Simulation summary

formula; system; functional; remark; 150 °C rate constant for desorption as the intact molecule, as log10(k/s⁻¹)
clean TiN (100) facet; "Mo(CO)6 adsorbed on a full inhibitor layer of pivalic acid (bound by tBuCOOH → C5H9O2* + ½ H2; 3.9 per nm²), less one molecule per cell,, supercell area of 1.78 nm²"; transition-state theory on r²SCAN+rVV10; "not checked against measurements; its electronic state is in doubt; with estimated vibrations"; 12.7